DFT results

1. initially bare rutile GeO2(110), after adsorbing 1.9 HBr per nm², 1.07 nm² cell: r²SCAN+rVV10 (remark: from a provisional projection; sensitive to the slab's thickness) Br-Ge ICOHP (avg.), added Br attached to 1 Ge -5.02 eV, mean Br-Ge bond order (ICOBI) for added Br bonded to 1 Ge 0.71